Computed values

RPBE run on CoFeMnPd in No. 99 finished: total magnetic moment per atom = 0.0 μ_B/atom
GGA-PBE run on Sc2Ni4Al3C3 in Cmcm finished: calculated k-mesh bandgap (can be wider than the actual bandgap, values under 0.1 eV given as 0) = 0.00 eV
GGA-PBE run on In3Cu5O4 in C2/m, at 20 GPa finished: electronic DOS in a window of about ±0.4 eV centered on the Fermi energy = 0.274 states/eV per atom
LDA run on AlKO6Ru2 in No. 44, (001) in-plane biaxial strain of +0.5% finished: volume per atom = 10 A^3/atom